Computed values

## a single Cu adatom on Cu(100) with Cr in a quarter of its top layer
transition-state theory on PBEsol results
remark: not checked against measurements; the added element's arrangement is assumed
single-path hopping rate in the most favourable direction at 25 °C: 120 s⁻¹
single-path hopping rate in the most favourable direction at 100 °C: 16000 s⁻¹
single-path hopping rate in the most favourable direction at 250 °C: 4.1e+06 s⁻¹
single-path hopping rate in the most favourable direction at 400 °C: 8.9e+07 s⁻¹

## β-Si3N4, N-site vacancy, 3-fold Si-coordinated N site, mean distance 1.74 Å, total magnetic moment 1 μB for q = -2 and 0 μB for q = -3
DFT-r2SCAN results
mass-weighted structural difference ΔQ = (Σ mi ΔR_i²)^½ between charge states -2 and -3: 1.62 amu^½ Å
maximum atomic displacement between charge states -2 and -3: 0.14 angstrom

## gaseous ScH3⁺, doublet, rearranged, cation of: scandium trihydride
ωB97X-D3(BJ) results
Hirshfeld atomic charge of Sc: 1.02 e
minimum Hirshfeld atomic charge q(H): -0.18 e
most positive H net atomic charge by Hirshfeld partitioning: 0.08 e
Hirshfeld atomic spin population of scandium: 0.95
minimum H atomic spin population (Hirshfeld): -0.01
highest hydrogen atomic spin population (Hirshfeld): 0.03

## amorphous InGaZnO_x (In/Ga/Zn molar ratio 1/2/1), Zn atom (bonded to 4 O; 3.75 Å from the defect) at an O vacancy holding one H (charge -1; as H on metal; the missing O was bonded to 1 In, 1 Ga and 1 Zn; nearest metals Ga at 1.7 Å, In at 2.1 Å, Zn at 2.5 Å, Ga at 2.9 Å and Ga at 3.1 Å)
HSE06 on r2SCAN geometries results
remark: such values missed their lab check; a learned potential made the glass; it may ionize in a larger cell; metals trap two of the electrons, and in HSE06 such forms are almost never as stable as charge +1
⁶⁷Zn quadrupole coupling C_Q (eQV_zz/h): 24.9 MHz